Task: estimate the r²SCAN+rVV10 result for the removal of one surface atom as AlCl3(g) on AlN(10-10) surface carrying 8.6 adsorbed chlorine atoms per nm², with no adsorbates beforehand (0.93 nm² cell) (remark: not checked against measurements; a rebuilt layer, which a real surface needn't reach; an upper bound).
Answer: ΔE_rem (minimum over sites found, any ligands supplied by the surface) 1.37 eV

Q: What does rev-vdW-DF2//r²SCAN+rVV10 give for the removal of one surface atom as ZnCl2(g) on initially pristine wurtzite-phase ZnO (10-10) after 1 O → 2 Cl exchange at 0.7 O per nm² (1.34 nm² cell) (remark: not checked against measurements; an upper bound)?
A: The ΔE_rem (minimum over sites found, any ligands supplied by the surface) is 3.16 eV.